With r²SCAN, we obtain for Cu2AgSnP7 [P21/m] a net moment of 0.00 μB/atom.